Computed values

r²SCAN+rVV10 run on PdSe2 (space group C2/c) finished: net magnetic moment = 0.0 μB/atom
r2SCAN run on Ca₃Cd₂ (space group P4/mbm) finished: net magnetic moment = 0.0 μB/atom